DFT results

[DFT-LDA] GaMoO4 (I4_1md, #109): density of states within about 0.4 eV of the Fermi level = 0.353 states/eV per atom, spin polarisation near the Fermi level = 3.08 %, largest spin moment on one atom = 0.196 μB